Formula & Case & Functional & Remark & Result \\
\hline
gas-phase reaction SnCl2(py) → SnCl2 + pyridine & py: pyridine & ωB97M-V//PBE0-D3(BJ) & not checked against measurements & reaction enthalpy for bond cleavage at 298 K 97.5 kJ mol⁻¹; free energy change ΔG for the reaction at 298 K, 1 bar 51 kJ mol⁻¹; free energy change ΔG for the reaction at 500 K, 1 bar 17 kJ mol⁻¹; free energy change ΔG for the reaction at 700 K, 1 bar -17 kJ mol⁻¹ \\
gas-phase reaction YCp2(SiMe3) → YCp2 + SiMe3 & - & ωB97M-V//PBE0-D3(BJ) & not checked against measurements & reaction enthalpy for bond cleavage at 298 K 259.3 kJ mol⁻¹; free energy change ΔG for the reaction at 298 K, 1 bar 209 kJ mol⁻¹; free energy change ΔG for the reaction at 500 K, 1 bar 172 kJ mol⁻¹; free energy change ΔG for the reaction at 700 K, 1 bar 136 kJ mol⁻¹ \\
gas-phase reaction Cu(allyl) → Cu + allyl & - & r²SCAN-D4//PBE0-D3(BJ) & not checked against measurements & reaction enthalpy for bond cleavage at 298 K 178.1 kJ mol⁻¹ \\
the gas-phase reaction AlCl2(NEt2) → AlCl(NEt2) + Cl & - & ωB97M-V//PBE0-D3(BJ) & not checked against measurements & reaction enthalpy for bond cleavage at 298 K 506.1 kJ mol⁻¹; free energy change ΔG for the reaction at 298 K, 1 bar 464 kJ mol⁻¹; free energy change ΔG for the reaction at 500 K, 1 bar 434 kJ mol⁻¹; free energy change ΔG for the reaction at 700 K, 1 bar 404 kJ mol⁻¹ \\
the gas-phase reaction TaEtF4 → TaF4 + Et & - & PBE0-D3(BJ) & - & reaction enthalpy for bond cleavage at 298 K 265.4 kJ mol⁻¹; reaction entropy at 298 K and 1 bar 182 J/(mol K) \\
gas-phase reaction Mg(SiH3)2 → Mg(SiH3) + SiH3 & - & CCSD(T)//PBE0-D3(BJ) & not checked against measurements & reaction enthalpy for bond cleavage at 298 K 246.4 kJ mol⁻¹ \\
gas-phase reaction InMe2(SiCl3) → InMe2 + SiCl3 & - & CCSD(T)//PBE0-D3(BJ) & not checked against measurements & reaction enthalpy for bond cleavage at 298 K 273.6 kJ mol⁻¹ \\
gas-phase reaction Al(triaz)3 → Al(triaz)2 + triaz & triaz: 1,3-diisopropyltriazenido & PBE0-D3(BJ) & not checked against measurements & reaction enthalpy for bond cleavage at 298 K 428.0 kJ mol⁻¹; reaction entropy at 298 K and 1 bar 267 J/(mol K) \\
gas-phase reaction Y(Me-amd)3 → Y(Me-amd)2 + Me-amd & Me-amd: N,N'-dimethylacetamidinato & PBE0-D3(BJ) & not checked against measurements & reaction enthalpy for bond cleavage at 298 K 455.4 kJ mol⁻¹; reaction entropy at 298 K and 1 bar 191 J/(mol K) \\
gas-phase reaction Zr(NMe2)(OH)3 → Zr(NMe2)(OH)2 + OH & - & ωB97M-V//PBE0-D3(BJ) & not checked against measurements & reaction enthalpy for bond cleavage at 298 K 518.7 kJ mol⁻¹; free energy change ΔG for the reaction at 298 K, 1 bar 479 kJ mol⁻¹; free energy change ΔG for the reaction at 500 K, 1 bar 452 kJ mol⁻¹; free energy change ΔG for the reaction at 700 K, 1 bar 426 kJ mol⁻¹ \\
gas-phase reaction PMe2(SH) → PMe2 + SH & - & CCSD(T)//PBE0-D3(BJ) & not checked against measurements & reaction enthalpy for bond cleavage at 298 K 287.1 kJ mol⁻¹ \\
gas-phase reaction MoO2Cl2(PH3) → MoO2Cl2 + PH3 & - & CCSD(T)//PBE0-D3(BJ) & - & reaction enthalpy for bond cleavage at 298 K 22.5 kJ mol⁻¹ \\
gas-phase reaction Ti(OH) → Ti + OH & - & ωB97M(2)//PBE0-D3(BJ) & not checked against measurements; a ground state's spin is unsure & reaction enthalpy for bond cleavage at 298 K 429.3 kJ mol⁻¹ \\
the gas-phase reaction Hf(SiH3)Cl3 → Hf(SiH3)Cl2 + Cl & - & CCSD(T)//PBE0-D3(BJ) & not checked against measurements & reaction enthalpy for bond cleavage at 298 K 523.7 kJ mol⁻¹ \\
gas-phase reaction AgEt → Ag + Et & - & PBE0-D3(BJ) & - & reaction enthalpy for bond cleavage at 298 K 149.7 kJ mol⁻¹; reaction entropy at 298 K and 1 bar 132 J/(mol K) \\
gas-phase reaction V(tBu)Cl3 → VCl3 + tBu & - & r²SCAN-D4//PBE0-D3(BJ) & - & reaction enthalpy for bond cleavage at 298 K 166.7 kJ mol⁻¹ \\